1. amorphous gallium-zinc oxide (1:5 Ga:Zn), H atom (neighbours Zn at 1.66 Å (which has 3 O), Zn at 1.67 Å (3 O); nearest O at 2.71 and 2.74 Å) at an O vacancy holding one H (charge +1; as H on metal; the missing O was bonded to 4 Zn; nearest metals Zn at 1.9 Å, Zn at 2.0 Å, Zn at 2.0 Å, Zn at 2.4 Å and Zn at 3.1 Å): LAK on r2SCAN geometries (remark: such values missed their lab check, which had only other elements; a learned potential made the glass) NQCC C_Q for ²H 0.059 MHz, EFG tensor asymmetry 0.54
2. wurtzite GaN in #186, Si incorporated on the Ga sublattice complexed with Fe incorporated on the Ga sublattice, charge +1, spin 5/2, about C1 symmetry, nucleus: Ga with 4 N at 1.94 to 1.96 Å, 3.19 Å from the atom with the most spin: DFT-HSE06 (remark: the isotropic part lacks core polarization) smallest-magnitude principal value of the ⁶⁹Ga hyperfine tensor 5.06 MHz, middle principal value of A(⁶⁹Ga) by magnitude 5.75 MHz, largest-magnitude principal value of the ⁶⁹Ga hyperfine tensor 8.59 MHz
3. an N dangling bond (backed by two Si) near the interface of Si2N2O on Si(001), 3.2 Å into the amorphous Si2N2O from interface 2, total charge 0, reaction: N• + H2 → N-H + H: HISS + transition-state theory with a kT/h prefactor (remark: one path at one site in one model; only one step of a longer route, starting from an intermediate; not checked against measurements) log10(k_reverse [s⁻¹]) at 125 °C, incl. ZPE -1.1, log10(k_reverse [s⁻¹]) at 400 °C, incl. ZPE 4.8
4. alpha-quartz SiO2 in #154, S incorporated on the O sublattice complexed with Mg incorporated on the Si sublattice, charge +1, spin 1/2, about C1 symmetry, nucleus: O with 1 Si at 1.57 Å and 1 Mg at 1.84 Å, 3.06 Å from the atom with the most spin: PBEsol on HSE06 geometries (remark: this charge is never the stable one) isotropic part of the ¹⁷O hyperfine tensor -4.71 MHz, ¹⁷O anisotropic hfi parameter (A∥ − a)/2 -1.94 MHz, ¹⁷O NQCC -2.37 MHz, atomic spin population (Voronoi partitioning) 0.014 electrons
5. single manganese adatom on titanium (0001) subjected to 3% in-plane biaxial compression: DFT-PBEsol (remark: probably depends on the cell's size; functionals disagree on its spin; the clean slab's structure differs between functionals) minimum adatom–Ti distance at the TS of the lowest-barrier hop 2.40 angstrom, h_TS of the easiest hop (zero at the clean surface's outermost atom) 1.53 angstrom, abs(m_s) of the adatom from Hirshfeld partitioning, saddle point of the lowest-barrier hop 3.79 μ_B
6. Sr- and W-codoped o-Hf0.5Zr0.5O2 (Pca2₁), Sr at 3.12% and W at 3.12% of the cation sublattice, fully relaxed Hf15Zr15SrWO64 supercell, one special quasi-random structure: DFT (LDA) ε_r^S (static, mean) 23.7, κ along the long axis a (static, fixed strain) 21.0, b-axis static k value at fixed strain 26.0, static dielectric constant along the polar c axis at fixed strain 24.2
7. reaction Al(CH3)2Cl* → Al(CH3)Cl* + CH3* on Al-terminated RuAl(100) precovered with 2.5 acac per nm², 1.61 nm² cell, acac: acetylacetonate: r2SCAN+rVV10//rev-vdW-DF2 (remark: the same calculation in rev-vdW-DF2 missed its lab check on clean surfaces' barriers; the saddle has no imaginary mode on a rigid slab; it binds differently on the clean surface; the clean surface's cell may differ in width) change in transition-state energy from the clean surface, with both energies relative to the gas -0.24 eV
8. HfO2 in Pca21, Sc on Hf's site next to Ta on Hf's site, charge -1, spin 1/2, about C1 symmetry, nucleus: Ta with 7 O at 1.98 to 2.33 Å, part of the defect and with the most spin: DFT-HSE06 (remark: transition-metal guests' couplings missed their lab check; much of the isotropic part may be the PAW potential's error; the PAW potential made test molecules' isotropic parts too large; the electron may be partly the host's own; the orbital term is left out, and may be large; the isotropic part lacks core polarization; in a test radical the isotropic part was over 25% off the all-electron value) ¹⁸¹Ta principal hyperfine constant of smallest magnitude -385 MHz, ¹⁸¹Ta hyperfine matrix eigenvalue with the middle absolute value -395 MHz, ¹⁸¹Ta hyperfine tensor principal value of largest magnitude -619 MHz
9. gaseous InMe(acac), name: (acetylacetonato)(methyl)indium: binary-encounter-Bethe (BEB) theory on G0W0 levels//ωB97X-D3(BJ) (remark: this method missed its lab check) maximum total ionisation cross section by electron impact 23.7 Å²
10. HCHO* dissociation to HCO* + H* on PF3/Rh(111) with 3.0 PF3 species/nm², in-plane cell area 1.01 nm²: optB88-vdW//rev-vdW-DF2 (remark: not checked against measurements) reaction energy at infinite separation of the adsorbed species -0.40 eV
11. beta-Si3N4 in #176, P incorporated on the Si sublattice complexed with Mg incorporated on the Si sublattice, charge 0, spin 1/2, about C1 symmetry, nucleus: N with 2 Si at 1.74 Å and 1 Mg at 2.00 Å, with the most spin: DD-PBE0 on HSE06 geometries ¹⁴N isotropic hyperfine coupling constant 23.5 MHz, ¹⁴N anisotropic hyperfine constant b (A∥ = a + 2b) 36.1 MHz, e²Qq/h (¹⁴N) 5.05 MHz, atomic spin population (Voronoi partitioning) 0.749 electrons
12. 4H-SiC in P63mc, Sc on Si's site next to interstitial C, 4H polytype, charge -2, spin 1/2, on the quasi-cubic site of Si, about Cs symmetry, nucleus: Si with 4 C at 1.86 to 1.89 Å, 4.41 Å from the atom with the most spin, mean of 2 alike: r2SCAN on HSE06 geometries (remark: the isotropic part lacks core polarization) ²⁹Si Fermi contact term -13.8 MHz, anisotropic part b of the silicon-29 hyperfine interaction (where A∥ = a + 2b) -1.60 MHz
13. amorphous In-Ga-Zn-O (In:Ga:Zn = 3:1:1), O atom (bonded to 3 In at 2.01 to 2.15 Å), pristine, quenched model 5: DFT-r2SCAN (remark: such values missed their lab check; a learned potential made the glass) C_Q (e²qQ/h) of ¹⁷O 4.62 MHz, EFG tensor asymmetry 0.13
14. theta-Al2O3 in #12, H at an interstitial site complexed with Mg incorporated on the Al sublattice, charge -1, spin 1/2, on the Al site with 6 O at a mean 1.93 Å, about C1 symmetry, nucleus: O with 3 Al at 1.76 to 1.82 Å, 2.52 Å from the atom with the most spin: r2SCAN on HSE06 geometries (remark: this charge is never the stable one; in a test radical the isotropic part was over 25% off the all-electron value) isotropic part of the ¹⁷O hyperfine tensor -42.0 MHz, ¹⁷O anisotropic hfi parameter (A∥ − a)/2 -7.11 MHz
15. amorphous In-Zn oxide (In:Zn = 1:5), O atom (bonded to 2 In and 3 Zn at 1.99 to 2.34 Å), defect-free, quenched sample 5: DFT-r2SCAN (remark: such values missed their lab check; a learned potential made the glass; the sign means little, as η is near 1) C_Q (e²qQ/h) of ¹⁷O 1.08 MHz, EFG tensor asymmetry 0.98
16. ZnS in #216, O substituting for S at the Zn core of a 30° Shockley partial, Burgers vector 1/6⟨112⟩, line along ⟨110⟩, glide plane (111), core structure: glide set, unreconstructed, one defect per 15.2 Å of line: DFT-r2SCAN (remark: this method missed its lab check in Si) binding energy to the dislocation (positive = attractive) at a Fermi level 0.99 eV above the VBM 0.32 eV, binding energy to the dislocation (positive = attractive) at a Fermi level 1.88 eV above the VBM 0.48 eV
17. amorphous In-Zn oxide (In:Zn = 2:1), H atom (neighbours Zn at 1.64 Å (which has 4 O); nearest O at 2.69 and 2.83 Å) at interstitial H (charge -1; as H on metal; nearest metals Zn at 1.6 Å, Zn at 2.4 Å, In at 2.7 Å, In at 3.3 Å and In at 3.4 Å): LAK on r2SCAN geometries (remark: such values missed their lab check, which had only other elements; a learned potential made the glass; usually not the lowest form at this charge) NQCC C_Q for ²H 0.055 MHz, EFG tensor asymmetry 0.15
18. an O vacancy with added Cl near the interface of Al2O3 on Al0.25Ga0.75N(0001), 0.8 Å into the amorphous Al2O3 from interface 1, the Ga face, (0001), of Al0.25Ga0.75N against Al2O3: HISS (remark: one site in one model; a nearby site is lower; a lower state of another sort isn't counted; a lower structure may be missing; not checked against measurements) Cl binding energy E_b (free-atom reference, E_F at the Al0.25Ga0.75N VBM, positive = bound) 0.10 eV, binding energy relative to an isolated Cl atom with the Fermi level at midgap of Al0.25Ga0.75N (positive = bound) 2.40 eV
19. amorphous ZrO2 on amorphous Al2O3, O atom (bonded to 2 Zr at 1.98 to 2.03 Å with an angle of 139°; 5.3 Å from the defect's centre; 5.2 Å into the amorphous ZrO2 from the other interface) at an O vacancy (charge +1; spin moment 1 μB; 1.8 Å into the amorphous ZrO2 from the interface) in a stack: r2SCAN ΔSCF on HSE06 geometries (remark: atoms' shifts narrowly missed their lab check; one small model of the interface; the mean of any spin-split line) O 1s core-electron binding energy shift (ΔCEBE), zeroed at the interior average of the amorphous ZrO2 film without the defect -0.16 eV
20. NbB2 in P6/mmm, O migration by the interstitial mechanism, in the fastest direction, within the (001) plane: r2SCAN + harmonic transition-state theory (remark: not checked against measurements; the real crystal is probably full of vacancies, unlike this ideal one; most of the impurity would be trapped at vacancies, so a measured diffusivity would be lower) log10 diffusivity (m²/s, T = 100 °C) -19.8, log10 diffusivity (m²/s, T = 400 °C) -14.0, log10 diffusivity (m²/s, T = 800 °C) -11.4, apparent activation energy of the diffusion coefficient at 400 °C 0.96 eV, common logarithm of the diffusion frequency factor D₀ in m²/s at 400 °C -6.9
21. hafnon (HfSiO4), Y incorporated on the Hf sublattice complexed with P incorporated on the Si sublattice, minimum-energy configuration at every charge state: HSEsol (remark: not checked against measurements) ΔV_rel (q = +1, E_F = E_V) 6.9 Å^3, relaxation volume ΔV_rel of the +1 charge state, Fermi energy at the conduction band edge 10.5 Å^3
22. diamond cubic Si in #227, substitutional C atom complexed with a substitutional C atom, total magnetization (μB): 1 for q = -1, 0 for q = -2: HISS (remark: the pair isn't bound at some charges; this method missed its lab check) transition level ε(1−/2−) measured from the VBM 1.22 eV, transition level ε(1−/2−) measured down from the CBM 0.20 eV
23. SiI3OH* dissociation to SiI3* and OH* on the silicon-terminated hexagonal MoSi2(10-11) surface: harmonic transition-state theory on rev-vdW-DF2 (remark: this method missed its lab check on barriers; the surface itself rearranges) base-10 logarithm of the forward reaction rate constant in s⁻¹ at 200 °C 3.9, base-10 logarithm of the forward reaction rate constant in s⁻¹ at 300 °C 5.3, base-10 logarithm of the forward reaction rate constant in s⁻¹ at 400 °C 6.3, log₁₀ of the surface reaction probability per collision from the gas phase at 300 °C -6.1
24. elementary step SiCl4* → SiCl3* + Cl* on NiSi(111) (Ni/Si termination) precovered with 1.9 cyclopentadienyl (Cp) per nm², in-plane cell area 1.54 nm²: r2SCAN+rVV10//rev-vdW-DF2 (remark: the same calculation in rev-vdW-DF2 missed its lab check on clean surfaces' barriers; the saddle is mainly another motion than the bond's breaking) barrier height from the adsorbed reactant to the transition state 0.49 eV, E_a,app (from the gas-phase reactant) -0.01 eV